Computed values

1. gaseous Sn(OH)3, name: trihydroxotin: binary-encounter-Bethe (BEB) theory on Hartree-Fock orbitals with an ωB97M-V threshold (remark: not checked against measurements) total electron ionization (EI) cross-section maximum 8.47 Å², electron energy at the ionization cross section maximum 87 eV
2. gaseous PtS2, name: platinum disulfide: binary-encounter-Bethe (BEB) theory on Hartree-Fock orbitals with an ωB97M-V threshold (remark: not checked against measurements; its ionization threshold is unsure; Hartree-Fock's electronic state may differ from DFT's; spin-contaminated) total electron ionization (EI) cross-section maximum 12.1 Å², electron energy at the ionization cross section maximum 70 eV
3. gaseous NbO(OMe), name: methoxooxoniobium: binary-encounter-Bethe (BEB) theory on Hartree-Fock orbitals with an ωB97M-V threshold (remark: not checked against measurements; Hartree-Fock's electronic state may differ from DFT's) total electron ionization (EI) cross-section maximum 10.3 Å², electron energy at the ionization cross section maximum 81 eV
4. gaseous CH2=C=CH2, name: allene: binary-encounter-Bethe (BEB) theory on Hartree-Fock orbitals with an ωB97M-V threshold total electron ionization (EI) cross-section maximum 7.10 Å²